According to PBE+D3(BJ), monoclinic BiSb3Se2TeS3 in Cm, no. 8 has a mean distance from Te to its 3 nearest neighbours of 3.072 Å and a mean distance from S to its 3 nearest neighbours of 2.775 Å.